DFT results

When Janus 2H WSSe monolayer (no substrate) with substitutional S_Se is calculated with r2SCAN+rVV10 (remark: not checked against measurements), the formation energy when neutral (from α-S and solid Se) is -0.52 eV. When an adatom of Ti on free-standing monolayer 2H-WS2 is calculated with r2SCAN+rVV10 (remark: the same atoms are lower as another defect; not checked against measurements), the ΔHf for q = 0 with hcp Ti as the reservoir is 2.98 eV. When N on S's site beside N on S's site in the same plane in free-standing monolayer 2H-MoS2 is calculated with rev-vdW-DF2 (remark: a lower bound, as the guest's own compounds aren't counted; not checked against measurements), the neutral defect formation energy (Mo-rich, N from N2 gas) is 0.72 eV and the neutral defect formation energy (S-rich, N from N2 gas) is 3.40 eV. We ran rev-vdW-DF2 on an adatom of Br on free-standing monolayer 2H-WSe2 (remark: not checked against measurements) and found that its neutral-state formation energy with the Br chemical potential set to elemental solid Br is 0.62 eV. We ran DFT-HSE06 on Se-site Ga in free-standing 2H-MoSe2 single layer (remark: not checked against measurements) and found that its E_f (q = 0) vs. solid Ga and solid Se is 3.06 eV. We ran rev-vdW-DF2 on silver atom replacing indium in a free-standing InSe monolayer (remark: not checked against measurements) and found that its formation energy when neutral (from fcc Ag and solid In) is 1.71 eV. When an adatom of H on free-standing monolayer phosphorene is calculated with rev-vdW-DF2 (remark: not checked against measurements), the zero-charge defect formation energy, H2 gas reservoir is 0.90 eV. We ran r2SCAN+rVV10 on substitutional Sb on the Sn site in a freestanding puckered SnSe monolayer (remark: a lower bound, as the guest's own compounds aren't counted; not checked against measurements) and found that its E_f(q = 0), Sn-rich, μ_Sb = μ(solid Sb) is 1.33 eV and its E_f(q = 0), Se-rich, μ_Sb = μ(solid Sb) is 0.68 eV.